BGaPSb (#156), +1.5% biaxial strain parallel to (0001)
functional: GGA-PBEsol
volume: 19.4 Å³ per atom

NbP (I41md)
functional: GGA-PBEsol
volume: 15.5 Å³ per atom

CuAu-ordered GaInSb2 (P-4m2)
functional: GGA-PBE
volume: 33.0 Å³ per atom

MgZnO2 (P4/mmm), -1.2% biaxial strain in the (001) plane
functional: rigid-ion Morse (force field)
volume: 9.2 Å³ per atom